| Compound | Space group | Case | Functional | Remark | Result |
|---|---|---|---|---|---|
| single chlorine atom on a suspended single-layer 1H-MoS2 membrane with one sulfur atom missing from its upper side | - | - | HSE06-D3(BJ) on r2SCAN+rVV10 geometries | r2SCAN+rVV10 missed the one such barrier measured; bonds of the sheet break open; new bonds form within the sheet; the guest pulls one of the sheet's atoms from its place; partly strain, at r2SCAN+rVV10's lattice constant | ETS for permeation (relative to the free atom) 2.87 eV; energy relative to ½ Cl2 at the transition state for passing through 4.19 eV; energy relative to an adatom on the pristine sheet, at the transition state for passing through 3.67 eV |
| Ta4N5 | I4/m | bound B–vacancy pair, with the vacancy on the Ta site,, B coordinated by 3 N | DFT (r2SCAN) | - | ħω_min of the three B normal modes (frozen host) 74 meV; B LVM energy (middle of 3 modes, fixed host) 97 meV; energy of the highest of the three local vibrational modes of B in a frozen host lattice 109 meV |
| RuAl (CsCl prototype), Σ5 (210)[001] symmetric tilt GB, Ti on Al site | - | 1.19 nm² per solute atom | DFT (r2SCAN) | not checked against measurements; the host has moments that may be an artifact | change in Griffith work of interfacial separation per solute atom (Rice-Wang, negative if embrittling), solute at the energetically preferred site on either fracture surface 0.11 eV; solute-induced change in work of separation, with the solute at its most stable site on either fracture surface 0.01 J m⁻²; ΔE_seg,surf vs substitutional site in bulk RuAl, most stable site on either fracture surface, negative if bound 0.11 eV |
| rutile TiO2/HfO2 (100) superlattice | - | 7 + 1 cation planes per period, cell relaxed to zero stress, P2/m | DD-PBE0 on r2SCAN+rVV10 geometries | not checked against measurements; the rutile cell can't hold a distortion that may lower it | theoretical energy band gap 3.13 eV |
| CHCHCHC* + O* -> CCHCHC* + OH* on Ir (100) | - | - | optB88-vdW//rev-vdW-DF2 | not checked against measurements | reaction energy at infinite separation of the adsorbed species -0.18 eV |
| Si(100)-(2×1), with one Cl on each dimer atom | - | etch step (*Ge)(*Si)(*SiCl)SiCl + Cl2(g) → (*Si)(*SiCl)SiCl2 + *GeCl (Cl2 breaking the Si-Ge back bond; Ge in place of one of the site's Si neighbours), 1.18 nm² cell | r2SCAN+rVV10 | - | shift in the out-of-plane dipole per cell relative to the pre-step surface (positive toward vacuum, after reaction and loss of any volatile product) -0.02 e Å |
| hafnium zirconate (HfZrO4) | Pc | Sc_Hf–Al_Zr complex, polar orthorhombic phase, Hf and Zr in alternate (001) planes, charge -1, spin 1/2, about C1 symmetry, nucleus: Sc with 7 O at 2.04 to 2.41 Å, part of the defect, 2.41 Å from the atom with the most spin | hybrid DFT (HSE06) | not checked against measurements; this charge is never the stable one | nuclear quadrupole coupling constant of ⁴⁵Sc -28.2 MHz; η 0.39 |
| a-Ga-Zn-O (cation ratio Ga:Zn = 5:1) | - | O atom (bonded to 2 Ga and 1 Zn; 2.86 Å from the defect) at an O vacancy with one H 2.1 Å away (charge -1; as H on metal; the missing O was bonded to 3 Ga; the metals nearest to the vacant site are Ga at 1.5 Å, Ga at 1.6 Å, Ga at 2.1 Å, Ga at 3.2 Å and Zn at 3.3 Å) | DFT (r2SCAN) | such values missed their lab check; a learned potential made the glass; metals trap two of the electrons | oxygen-17 quadrupolar coupling C_Q 6.08 MHz; quadrupole asymmetry parameter η 0.73 |
| 6-layer stack of BN in Ab Ca Bc Ca Ab Bc stacking | - | sites labeled bottom to top, uppercase for anions and lowercase for cations | rev-vdW-DF2 with spin-orbit coupling | not checked against measurements | fraction of the VBM probability density in layer 6 from the bottom 0.00 %; CB edge position (M point) vs. top vacuum level -1.603 eV; layer-resolved CBM weight (layer 1, numbered bottom to top) 1 %; layer-resolved CBM weight (layer 2, numbered bottom to top) 2 %; layer-resolved CBM weight (layer 3, numbered bottom to top) 7 %; layer-resolved CBM weight (layer 4, numbered bottom to top) 20 % |
| Mn at the coincidence-site interface joining Rh(111) to TiN(001) | - | solute at an Rh site, 3.3 Å from the interface plane, 1.00 nm² of interface per solute atom, matching 16:11 surface unit cells, rotated 4.3°, TiN at 2.4% and -0.8% strain | DFT (r2SCAN) | not checked against measurements; an idealized interface, with no sites tried inside the TiN | solute binding energy relative to a substitutional site in bulk Rh, negative if bound -0.12 eV |
| SiO2/4H-SiC(11-20) | - | Si atom (bonded to 3 C at 1.89 to 1.95 Å and 1 Si at 2.46 Å; 1.8 Å from the defect's centre; 6.7 Å into the 4H-SiC from the interface) at a C vacancy (charge -2; 6.9 Å into the 4H-SiC from the interface) in a stack | HSE06 ΔSCF | atoms' shifts narrowly missed their lab check; one small model of the interface; the frozen core made Si's shifts 12% too large in test molecules | Si 2p core-level shift relative to the mean binding energy inside defect-free 4H-SiC -1.80 eV |
| the aqueous oxidation of the Si-Si bond of SiH(OSiH3)2-SiH3 (a cluster model of silicon's native oxide) by H2O2 with F⁻ | - | 3 further explicit waters, etchant at 1 mol/L, its parts already together, multistep oxidation | PBE0-D3(BJ)/SMD//B3LYP-D4 | this method missed its lab check | Δ‡G at 25 °C (greatest increase from the reactants or any preceding local minimum) 64.5 kJ mol⁻¹; log10 of the per-bond transition state theory rate in s⁻¹ at 25 °C with 1 M preformed etchant complex 1.5 |
| bulk AgCl | Fm-3m | etch reaction AgCl(s) + pyridine(g) → AgCl(py)(g) (py = pyridine) | rev-vdW-DF2//r2SCAN+rVV10 | only r2SCAN+rVV10 has a lab check's verdict | ΔE_rxn per atom removed (overall reaction) 0.58 eV |
| B3 aluminum monophosphide | - | Ta_Al defect, net charge +2 per defect, number density 1 x 10^20/cm^3, scattering by free charge carriers excluded | PBEsol (partly with r2SCAN force constants) + T-matrix and Boltzmann transport | the same calculation in r2SCAN missed its lab check on dopants that give free carriers; the defect's scattering is probably a little low; from a small supercell, whose images affect the defect strongly | lattice thermal conductivity at 300 K with defect scattering from force-constant changes only 49.3 W m-1 K-1 |
| gas-phase reaction between SiH2I2 and GeH2 yielding the insertion product GeH3SiHI2 | - | - | PW6B95-D3(BJ)//ωB97X-D3(BJ) | the same calculation in ωB97M-V missed its lab check on activation energies; part of the path wasn't followed, so the barrier may be higher | Δ‡H at 298 K referenced to the separated reactants (singlet reaction path) -33.4 kJ mol⁻¹ |
| amorphous InGaZnO4 generated with a cooling rate of 3 K/ps | - | In atom (bonded to 5 O; 2.55 Å from the defect) at interstitial H (charge -1; as a hydroxyl; nearest metals Ga at 2.4 Å, Zn at 2.4 Å, In at 2.5 Å, In at 2.8 Å and Ga at 3.3 Å) | LAK on r2SCAN geometries | such values missed their lab check, which had only other elements; a learned potential made the glass; it may ionize in a larger cell; metals trap two of the electrons, and in HSE06 such forms are almost never as stable as charge +1; includes a lasting rearrangement of the glass | C_Q(¹¹⁵In) -193 MHz |
| the aqueous reaction CH3C(O)OOH + SiH3(CH3) → CH3COOH + SiH2(OH)(CH3) | - | undissociated molecules at 1 mol/L in pure water, no explicit solvent | ωB97M-V/C-PCM//B3LYP-D4 | checked against only a few measurements | reaction Gibbs energy ΔrG at 25 °C -422.0 kJ mol⁻¹ |
| rock-salt MgO with 1 Ge on Mg sites and 1 Mg vacancy in a 16-formula-unit supercell | - | lowest-energy configuration found, zero stress, space group I4/mmm, pseudocubic axes with a ≤ b ≤ c | DFT (PBEsol) | the same calculation in PBEsol on the r2SCAN+rVV10 structure missed its lab check | optical dielectric constant ε_opt (E ∥ a) 3.24; b-axis optical permittivity 3.24; clamped-ion dielectric constant in the c direction 3.21 |
| the reaction Rh(EtCp)(chd)* + O* → Rh(EtCp)* + cyclo[CH(O)CHCH2CH2CHCH]* on Rh(100) | - | chd: 1,3-cyclohexadiene | optB88-vdW//rev-vdW-DF2 | the same calculation in rev-vdW-DF2 missed its lab check; the path may rise further; only an estimate, as no saddle converged | activation energy relative to the separately adsorbed reactants 0.54 eV |
| zinc-blende cadmium(II) telluride | - | As_Cd defect | DD-RSH-CAM | - | shortest As–Te bond length, q = +1 2.72 Å; displacement of As from the lattice site in charge state +1 0.09 Å; shortest As–Te bond length, q = 0 2.72 Å; displacement of As from the lattice site in charge state 0 0.80 Å; shortest As–Cd bond length, q = -1 2.69 Å; displacement of As from the lattice site in charge state -1 1.04 Å |
| burnt lime (CaO) | Fm-3m | under (110)[1-10] shear, all other stress components relaxed | DFT (r2SCAN) | this method missed its lab check; in r2SCAN an instability sets in before the peak | ideal shear strength τ_max (first peak of true stress vs. strain) 12.3 GPa; ratio of ideal shear strength to shear modulus 0.144 |
| amorphous In-Ga oxide (In:Ga = 2:1) | - | O atom (neighbours Ga at 1.90 Å (which has 4 O), In at 2.13 Å (5 O), In at 2.29 Å (6 O); 2.23 Å from the defect) at an O vacancy (charge +1; the missing O was bonded to 2 In and 1 Ga; nearest metals In at 2.0 Å, Ga at 2.0 Å, In at 2.0 Å, In at 3.5 Å and In at 3.9 Å) | DFT (r2SCAN) | not checked against measurements; a learned potential made the glass; the structure isn't a minimum in HSE06; it may ionize in a larger cell; this form is never the stable one in HSE06 | one-third of the trace of the ¹⁷O hyperfine tensor -46.8 MHz; ¹⁷O hyperfine principal value (smallest in magnitude) -38.0 MHz; ¹⁷O hyperfine coupling Ayy (intermediate-magnitude principal value) -38.1 MHz; oxygen-17 principal hyperfine parameter A of largest magnitude -64.4 MHz |
| vapor-phase protonolysis CpRh(η⁴-C4H6) + HI → Rh(CH2CHCHCH2)I + CpH | - | - | transition-state theory with Eckart tunneling on ωB97M-V//ωB97X-D3(BJ) | this method missed its lab check on rates | log₁₀[k∞(100 °C)/(cm³ molec⁻¹ s⁻¹)] -23.9; log₁₀[k∞(200 °C)/(cm³ molec⁻¹ s⁻¹)] -21.8; log₁₀[k∞(300 °C)/(cm³ molec⁻¹ s⁻¹)] -20.4; log₁₀[k∞(400 °C)/(cm³ molec⁻¹ s⁻¹)] -19.4 |
| HBr adsorbed on GaN(10-10), with one F on each top Ga and one H on each top N | - | 1.01 intact molecules per nm² | ωB97M-V//r2SCAN+rVV10 | not checked against measurements | adsorption energy (negative if bound) -0.48 eV |